First-principles data

Calculations on the band of the antisymmetric C-H stretch of CH3 bonded to Si (3 modes per cell) at the reacting site after the step SiMe3* → SiMe2* + Me* (earlier: SiMe3(NMe2) dissociates at its bond to NMe2) on bare (0001)-oriented Ru (1.0 nm² cell) with rev-vdW-DF2 (remark: the product may have lower forms) yield an average length of the bonds undergoing the stretching vibration of 1.103 Å.

Calculations on the band of the antisymmetric Hf-O stretch of OH bonded to two Hf (one mode per cell) at the reacting site after the step O-H* + HfI4 → O-HfI3* + HI on hydroxylated monoclinic HfO2(-111), with 2.3 terminal OH and 2.3 bridging OH per nm² (1.3 nm² cell) with r2SCAN+rVV10 (remark: the product may have lower forms) yield an average length of the bonds undergoing the stretching vibration of 2.098 Å and a Cartesian IFC between the bonded atoms in the bond direction of 8.0 eV/Å².

With PBEsol, we obtain for the band of the antisymmetric C-H stretch of CH3 bonded to C (the higher in wavenumber of 2 such; one mode per cell) at the reacting site after the step O-MoCl4* + BEt3 → O-MoEtCl3* + BEt2Cl (earlier: MoCl5 binds at O-H and loses Cl as HCl) on α-cristobalite SiO$_2$(101) with a single-silanol density of 4.9 nm⁻² (1.6 nm² cell) (remark: the product may have lower forms) an average length of the bonds undergoing the stretching vibration of 1.107 Å.

Calculations on the band of the O-H stretch of OH bonded to Ga (one mode per cell) at the reacting site before the step O-H* + O-SiH3* → (O)2SiH2* + H2 (earlier: SiH3(NiPr2) binds at O-H and loses NiPr2 as HNiPr2) on amorphous InGaZnO$_4$ surface model (OH coverage = 6.9 nm⁻²) (1.2 nm² cell) with rev-vdW-DF2 (remark: one small patch, and a learned potential made the glass) yield an average length of the bonds undergoing the stretching vibration of 0.973 Å.

Calculations on the band of the antisymmetric Al-N stretch of N bonded to three Al and Hf (mixed with the Hf-N stretch of N bonded to three Al and Hf; the highest in wavenumber of 3 such; one mode per cell) at the reacting site after the step Hf(NMe2)4 → Hf(NMe2)3* + NMe2* on bare AlN(10$\bar{1}$0) (0.9 nm² cell) with r2SCAN+rVV10 (remark: the product may have lower forms) yield an average length of the bonds undergoing the stretching vibration of 1.883 Å, a Cartesian IFC between the bonded atoms in the bond direction of 8.6 eV/Å² and a portion of the band attributable to the stated motion of 67 %.

Calculations on the band of the antisymmetric Mo-O stretch of O bonded to Al and Mo (mixed with the Al-O stretch of O bonded to Al and Mo; one mode per cell) at the reacting site after the step MoO2Cl2 → MoO2Cl* + Cl* on bare (111)-oriented Al (1.1 nm² cell) with PBEsol (remark: the product may have lower forms) yield an average length of the bonds undergoing the stretching vibration of 1.840 Å.

With PBEsol, we obtain for the band of the symmetric C-H stretch of CH3 bonded to N (2 modes per cell) at the reacting site before the step O-H* + O-SiMe2(NMe2)* → (O)2SiMe2* + HNMe2 (earlier: SiMe2(NMe2)2 binds at O-H and loses NMe2 as HNMe2) on hydroxylated α-Al2O3(0001), with 15.3 bridging OH per nm² (1.4 nm² cell) an average length of the bonds undergoing the stretching vibration of 1.111 Å.

Calculations on the band of the antisymmetric N-H stretch of weakly hydrogen-bonded NH2 bonded to Si (mixed with the symmetric N-H stretch of hydrogen-bonded NH2 bonded to Si; one mode per cell) at the reacting site before the step N-H* + SiMe3(NMe2) → N-SiMe3* + HNMe2 on a-Si$_3$N$_4$ surface (4.3 NH$_2$ nm⁻², 4.3 NH nm⁻²) (1.2 nm² cell) with r2SCAN+rVV10 (remark: one small patch, and a learned potential made the glass) yield an average length of the bonds undergoing the stretching vibration of 1.016 Å, a Cartesian IFC between the bonded atoms in the bond direction of 39.9 eV/Å², a portion of the band attributable to the stated motion of 50 % and a H···N hydrogen-bond length of 2.34 Å.